Computed values

* Ga-Zn-O in the amorphous phase (Ga:Zn at. ratio 1:1), O atom (neighbours Ga at 1.83 Å (which has 4 O), Ga at 1.85 Å (4 O), Zn at 2.05 Å (4 O)), quenched sample no. 3, free of defects: r2SCAN (remark: not checked against measurements; a learned potential made the glass) initial-state O 1s core-level shift (CLS) from the mean O binding energy in the defect-free film -0.14 eV
* Ga-Zn-O in the amorphous phase (Ga:Zn at. ratio 2:1), O atom (bonded to 2 Ga and 1 Zn; 2.53 Å from the defect) at interstitial H (charge -1; as a hydroxyl; nearest metals Ga at 2.4 Å, Zn at 2.4 Å, Zn at 2.5 Å, Ga at 3.0 Å and Ga at 3.4 Å): r2SCAN (remark: not checked against measurements; a learned potential made the glass; metals trap two of the electrons; includes a lasting rearrangement of the glass; without the cell's charged background, about 0.2 eV higher per unit of positive charge; with the core hole its sign may differ) initial-state O 1s core-level shift (CLS) from the mean O binding energy in the defect-free film -0.26 eV, initial-state O 1s core-level shift (CLS) from the same atom's binding energy in the pristine structure -0.51 eV
* amorphous indium gallium zinc oxide with an atomic ratio of In:Ga:Zn = 3:1:1, O atom (bonded to 3 In; 3.25 Å from the defect) at interstitial H (charge -1; as a hydroxyl; nearest metals Ga at 2.5 Å, In at 2.7 Å, Ga at 2.7 Å, In at 2.9 Å and Ga at 3.1 Å): r2SCAN (remark: not checked against measurements; a learned potential made the glass; it may ionize in a larger cell; metals trap two of the electrons, and in HSE06 such forms are almost never as stable as charge +1; includes a lasting rearrangement of the glass; without the cell's charged background, about 0.2 eV higher per unit of positive charge; with the core hole its sign may differ) initial-state O 1s core-level shift (CLS) from the mean O binding energy in the defect-free film -0.01 eV, initial-state O 1s core-level shift (CLS) from the same atom's binding energy in the pristine structure -0.06 eV
* In-Ga-O in the amorphous phase (In:Ga at. ratio 1:2), O atom (neighbours Ga at 1.75 Å (which has 3 O), In at 2.15 Å (5 O), In at 2.26 Å (7 O); 2.79 Å from the defect) at an O vacancy (charge +2; the missing O was bonded to 2 Ga; nearest metals Ga at 2.2 Å, Ga at 2.7 Å, Ga at 2.9 Å, In at 3.4 Å and In at 3.5 Å): r2SCAN (remark: not checked against measurements; a learned potential made the glass; without the cell's charged background, about 0.2 eV higher per unit of positive charge; with the core hole its sign may differ) initial-state O 1s core-level shift (CLS) from the mean O binding energy in the defect-free film 0.44 eV, initial-state O 1s core-level shift (CLS) from the same atom's binding energy in the pristine structure 0.78 eV
* amorphous indium gallium zinc oxide with an atomic ratio of In:Ga:Zn = 1:4:1, O atom (bonded to 2 Ga and 1 Zn; 2.59 Å from the defect) at an O vacancy (charge 0; the missing O was bonded to 3 Ga and 1 Zn; nearest metals Ga at 1.4 Å, Ga at 1.8 Å, Ga at 2.4 Å, Zn at 2.5 Å and Ga at 3.7 Å): r2SCAN (remark: not checked against measurements; a learned potential made the glass; with the core hole its sign may differ) initial-state O 1s core-level shift (CLS) from the mean O binding energy in the defect-free film 0.15 eV, initial-state O 1s core-level shift (CLS) from the same atom's binding energy in the pristine structure 0.24 eV
* amorphous InGaZnO4 (cooled at 3 K/ps), O atom (bonded to 2 In, 1 Ga and 1 Zn; 2.78 Å from the defect) at an O vacancy holding two H (charge 0; as two H on metals; the missing O was bonded to 2 In and 2 Zn; nearest metals In at 2.0 Å, Zn at 2.0 Å, Zn at 2.2 Å, In at 2.7 Å and Ga at 3.3 Å): r2SCAN (remark: not checked against measurements; a learned potential made the glass; with the core hole its sign may differ) initial-state O 1s core-level shift (CLS) from the mean O binding energy in the defect-free film 0.28 eV, initial-state O 1s core-level shift (CLS) from the same atom's binding energy in the pristine structure 0.13 eV
* In-Zn-O in the amorphous phase (In:Zn at. ratio 2:1), O atom (bonded to 2 In and 2 Zn; 2.60 Å from the defect) at interstitial H (charge -1; as a hydroxyl; nearest metals Zn at 2.4 Å, Zn at 2.7 Å, Zn at 2.7 Å, In at 2.8 Å and In at 2.9 Å): r2SCAN (remark: not checked against measurements; a learned potential made the glass; it may ionize in a larger cell; metals trap two of the electrons, and in HSE06 such forms are almost never as stable as charge +1; includes a lasting rearrangement of the glass; without the cell's charged background, about 0.2 eV higher per unit of positive charge; with the core hole its sign may differ) initial-state O 1s core-level shift (CLS) from the mean O binding energy in the defect-free film 0.28 eV, initial-state O 1s core-level shift (CLS) from the same atom's binding energy in the pristine structure -0.01 eV
* In-Ga-O in the amorphous phase (In:Ga at. ratio 2:1), O atom (bonded to 3 In and 1 Ga; 3.21 Å from the defect) at an O vacancy holding one H (charge +1; as H on metal; the missing O was bonded to 2 In and 2 Ga; nearest metals Ga at 2.0 Å, In at 2.0 Å, In at 2.2 Å, Ga at 2.5 Å and Ga at 3.7 Å): r2SCAN (remark: not checked against measurements; a learned potential made the glass; without the cell's charged background, about 0.2 eV higher per unit of positive charge; with the core hole its sign may differ) initial-state O 1s core-level shift (CLS) from the mean O binding energy in the defect-free film 0.70 eV, initial-state O 1s core-level shift (CLS) from the same atom's binding energy in the pristine structure 0.19 eV
* a-Ga₂O₃, O atom (bonded to 3 Ga; 3.01 Å from the defect) (the lower in shift of 2 such) at an O vacancy holding one H (charge -1; as H on metal; the missing O was bonded to 3 Ga; nearest metals Ga at 1.7 Å, Ga at 1.7 Å, Ga at 2.0 Å, Ga at 3.3 Å and Ga at 3.3 Å): r2SCAN (remark: not checked against measurements; a learned potential made the glass; metals trap two of the electrons; without the cell's charged background, about 0.2 eV higher per unit of positive charge; with the core hole its sign may differ) initial-state O 1s core-level shift (CLS) from the mean O binding energy in the defect-free film -0.66 eV, initial-state O 1s core-level shift (CLS) from the same atom's binding energy in the pristine structure -0.45 eV
* amorphous In-Ga-Zn oxide (In:Ga:Zn = 10:1:1), O atom (bonded to 2 In and 1 Ga; 2.74 Å from the defect) at an O vacancy with one H 2.1 Å away (charge -1; as H on metal; the missing O was bonded to 3 In and 1 Zn; the metals nearest to the vacant site are In at 1.6 Å, In at 1.8 Å, Zn at 2.4 Å, In at 2.8 Å and In at 3.5 Å): r2SCAN (remark: not checked against measurements; a learned potential made the glass; it may ionize in a larger cell; metals trap two of the electrons, and in HSE06 such forms are almost never as stable as charge +1; without the cell's charged background, about 0.2 eV higher per unit of positive charge; with the core hole its sign may differ) initial-state O 1s core-level shift (CLS) from the mean O binding energy in the defect-free film -0.03 eV, initial-state O 1s core-level shift (CLS) from the same atom's binding energy in the pristine structure 0.10 eV
* amorphous indium gallium zinc oxide with an atomic ratio of In:Ga:Zn = 1:1:2, O atom (bonded to 1 In and 3 Zn; 3.49 Å from the defect) at interstitial H (charge +1; as a hydroxyl; nearest metals Zn at 2.4 Å, Zn at 2.6 Å, Ga at 2.6 Å, In at 2.8 Å and Ga at 2.8 Å): r2SCAN (remark: not checked against measurements; a learned potential made the glass; without the cell's charged background, about 0.2 eV higher per unit of positive charge; with the core hole its sign may differ) initial-state O 1s core-level shift (CLS) from the mean O binding energy in the defect-free film 0.56 eV, initial-state O 1s core-level shift (CLS) from the same atom's binding energy in the pristine structure 0.45 eV
* In-Zn-O in the amorphous phase (In:Zn at. ratio 5:1), O atom (bonded to 4 In; 3.11 Å from the defect) at interstitial H (charge -1; as H on metal; nearest metals In at 1.8 Å, In at 1.9 Å, In at 3.0 Å, In at 3.5 Å and Zn at 3.6 Å): r2SCAN (remark: not checked against measurements; a learned potential made the glass; usually not the lowest form at this charge; without the cell's charged background, about 0.2 eV higher per unit of positive charge; with the core hole its sign may differ) initial-state O 1s core-level shift (CLS) from the mean O binding energy in the defect-free film -0.11 eV, initial-state O 1s core-level shift (CLS) from the same atom's binding energy in the pristine structure 0.09 eV
* In-Zn-O in the amorphous phase (In:Zn at. ratio 1:3), O atom (bonded to 2 In and 1 Zn; to 2 In and 2 Zn without the defect; 3.33 Å from the defect) at interstitial H (charge +1; as a hydroxyl; nearest metals Zn at 2.4 Å, In at 2.5 Å, Zn at 2.5 Å, In at 2.6 Å and Zn at 3.0 Å): r2SCAN (remark: not checked against measurements; a learned potential made the glass; without the cell's charged background, about 0.2 eV higher per unit of positive charge; with the core hole its sign may differ) initial-state O 1s core-level shift (CLS) from the mean O binding energy in the defect-free film -0.07 eV, initial-state O 1s core-level shift (CLS) from the same atom's binding energy in the pristine structure -0.37 eV
* amorphous Ga-Zn oxide (Ga:Zn = 1:2), O atom (bonded to 1 Ga and 2 Zn; 2.80 Å from the defect) at interstitial H (charge +1; as a hydroxyl; nearest metals Zn at 2.4 Å, Zn at 2.4 Å, Zn at 2.4 Å, Ga at 2.6 Å and Zn at 2.8 Å): r2SCAN (remark: not checked against measurements; a learned potential made the glass; includes a lasting rearrangement of the glass; without the cell's charged background, about 0.2 eV higher per unit of positive charge; with the core hole its sign may differ) initial-state O 1s core-level shift (CLS) from the mean O binding energy in the defect-free film -0.53 eV, initial-state O 1s core-level shift (CLS) from the same atom's binding energy in the pristine structure -0.33 eV
* amorphous indium gallium zinc oxide with an atomic ratio of In:Ga:Zn = 1:3:2, O atom (neighbours Ga at 1.84 Å (which has 4 O), Zn at 1.93 Å (4 O), In at 2.15 Å (5 O)), quenched sample no. 6, free of defects: r2SCAN (remark: not checked against measurements; a learned potential made the glass) initial-state O 1s core-level shift (CLS) from the mean O binding energy in the defect-free film -0.32 eV
* amorphous indium gallium zinc oxide with an atomic ratio of In:Ga:Zn = 2:3:1, O atom (bonded to 2 Ga; 2.88 Å from the defect) at an O vacancy holding one H (charge +1; as H on metal; the missing O was bonded to 2 In, 1 Ga and 1 Zn; nearest metals Ga at 2.1 Å, In at 2.2 Å, Zn at 2.3 Å, In at 2.9 Å and Ga at 3.5 Å): r2SCAN (remark: not checked against measurements; a learned potential made the glass; without the cell's charged background, about 0.2 eV higher per unit of positive charge; with the core hole its sign may differ) initial-state O 1s core-level shift (CLS) from the mean O binding energy in the defect-free film -0.69 eV, initial-state O 1s core-level shift (CLS) from the same atom's binding energy in the pristine structure -0.06 eV
* In-Ga-O in the amorphous phase (In:Ga at. ratio 1:5), O atom (bonded to 1 In and 2 Ga; 3.24 Å from the defect) at an O vacancy (charge +2; the missing O was bonded to 3 Ga; nearest metals Ga at 1.9 Å, Ga at 2.2 Å, Ga at 2.8 Å, Ga at 3.0 Å and Ga at 3.3 Å): r2SCAN (remark: not checked against measurements; a learned potential made the glass; includes a lasting rearrangement of the glass; without the cell's charged background, about 0.2 eV higher per unit of positive charge; with the core hole its sign may differ) initial-state O 1s core-level shift (CLS) from the mean O binding energy in the defect-free film 0.07 eV, initial-state O 1s core-level shift (CLS) from the same atom's binding energy in the pristine structure 0.32 eV
* amorphous indium gallium zinc oxide with an atomic ratio of In:Ga:Zn = 1:2:1, interstitial H (charge +1): r2SCAN (remark: not checked against measurements; a learned potential made the glass; without the cell's charged background, about 0.2 eV higher per unit of positive charge; with the core hole its sign may differ; some sites include a lasting rearrangement of the glass) defect-induced change in the average initial-state 1s binding energy of the same non-hydroxyl oxygen atoms within 4 Å of the defect (mean across 32 sites) 0.11 eV, lowest of 32 per-site averages of the initial-state O 1s XPS binding energy shift for non-hydroxyl oxygen within 4 Å of the defect, with respect to the same atoms in its absence -0.02 eV, initial-state O 1s binding energy shift (averaged over non-hydroxyl O within 4 Å of the defect, relative to the same atoms in the defect-free structure, maximum of 32 sites) 0.26 eV
* amorphous indium gallium zinc oxide with an atomic ratio of In:Ga:Zn = 4:1:1, O atom (bonded to 3 In and 1 Zn; 3.87 Å from the defect) at interstitial H (charge -1; as H on metal; nearest metals In at 1.8 Å, In at 2.1 Å, Zn at 3.0 Å, In at 3.1 Å and In at 3.4 Å): r2SCAN (remark: not checked against measurements; a learned potential made the glass; usually not the lowest form at this charge; without the cell's charged background, about 0.2 eV higher per unit of positive charge; with the core hole its sign may differ) initial-state O 1s core-level shift (CLS) from the mean O binding energy in the defect-free film -0.20 eV, initial-state O 1s core-level shift (CLS) from the same atom's binding energy in the pristine structure 0.02 eV
* amorphous indium gallium zinc oxide with an atomic ratio of In:Ga:Zn = 1:3:6, O atom (bonded to 2 Ga and 1 Zn; 3.71 Å from the defect) at interstitial H (charge +1; as a hydroxyl; nearest metals Zn at 2.3 Å, Zn at 2.4 Å, Zn at 2.8 Å, Zn at 2.9 Å and In at 2.9 Å): r2SCAN (remark: not checked against measurements; a learned potential made the glass; without the cell's charged background, about 0.2 eV higher per unit of positive charge; with the core hole its sign may differ) initial-state O 1s core-level shift (CLS) from the mean O binding energy in the defect-free film 0.41 eV, initial-state O 1s core-level shift (CLS) from the same atom's binding energy in the pristine structure 0.03 eV
* amorphous indium gallium zinc oxide with an atomic ratio of In:Ga:Zn = 5:1:6, O atom (bonded to 3 In; 3.25 Å from the defect) at an O vacancy holding one H (charge -1; as H on metal; the missing O was bonded to 2 In and 1 Ga; nearest metals Ga at 1.6 Å, In at 1.7 Å, In at 2.4 Å, Zn at 3.3 Å and Zn at 3.7 Å): r2SCAN (remark: not checked against measurements; a learned potential made the glass; it may ionize in a larger cell; metals trap two of the electrons, and in HSE06 such forms are almost never as stable as charge +1; without the cell's charged background, about 0.2 eV higher per unit of positive charge; with the core hole its sign may differ) initial-state O 1s core-level shift (CLS) from the mean O binding energy in the defect-free film -0.38 eV, initial-state O 1s core-level shift (CLS) from the same atom's binding energy in the pristine structure -0.06 eV
* amorphous In-Ga oxide (In:Ga = 1:1), O atom (bonded to 2 In and 1 Ga; 2.69 Å from the defect) (the higher in shift of 2 such) at an O vacancy holding two H (charge 0; as two H on metals; the missing O was bonded to 3 In and 1 Ga; nearest metals In at 1.9 Å, In at 2.1 Å, Ga at 2.4 Å, In at 2.5 Å and In at 3.9 Å): r2SCAN (remark: not checked against measurements; a learned potential made the glass; with the core hole its sign may differ) initial-state O 1s core-level shift (CLS) from the mean O binding energy in the defect-free film 0.21 eV, initial-state O 1s core-level shift (CLS) from the same atom's binding energy in the pristine structure 0.02 eV
* In-Ga-O in the amorphous phase (In:Ga at. ratio 3:1), O atom (bonded to 4 In; 2.70 Å from the defect) at interstitial H (charge +1; as a hydroxyl; nearest metals In at 2.5 Å, In at 2.7 Å, In at 2.9 Å, In at 3.0 Å and In at 3.1 Å): r2SCAN (remark: not checked against measurements; a learned potential made the glass; without the cell's charged background, about 0.2 eV higher per unit of positive charge; with the core hole its sign may differ) initial-state O 1s core-level shift (CLS) from the mean O binding energy in the defect-free film 0.47 eV, initial-state O 1s core-level shift (CLS) from the same atom's binding energy in the pristine structure 0.31 eV
* amorphous In-Ga-Zn oxide (In:Ga:Zn = 3:2:1), O atom (bonded to 1 In and 2 Ga; 2.62 Å from the defect) at an O vacancy with one H 2.9 Å away (charge -1; as H on metal; the missing O was bonded to 1 In, 1 Ga and 2 Zn; the metals nearest to the vacant site are Ga at 1.7 Å, In at 1.9 Å, Zn at 2.2 Å, Zn at 2.3 Å and In at 3.6 Å): r2SCAN (remark: not checked against measurements; a learned potential made the glass; it may ionize in a larger cell; metals trap two of the electrons, and in HSE06 such forms are almost never as stable as charge +1; without the cell's charged background, about 0.2 eV higher per unit of positive charge; with the core hole its sign may differ) initial-state O 1s core-level shift (CLS) from the mean O binding energy in the defect-free film 0.23 eV, initial-state O 1s core-level shift (CLS) from the same atom's binding energy in the pristine structure 0.17 eV
* In-Zn-O in the amorphous phase (In:Zn at. ratio 1:5), O atom (bonded to 4 Zn; 2.87 Å from the defect) at an O vacancy (charge 0; the missing O was bonded to 4 Zn; nearest metals Zn at 1.6 Å, Zn at 1.8 Å, Zn at 1.8 Å, Zn at 2.2 Å and Zn at 2.7 Å): r2SCAN (remark: not checked against measurements; a learned potential made the glass; it may ionize in a larger cell; with the core hole its sign may differ) initial-state O 1s core-level shift (CLS) from the mean O binding energy in the defect-free film -0.24 eV, initial-state O 1s core-level shift (CLS) from the same atom's binding energy in the pristine structure -0.05 eV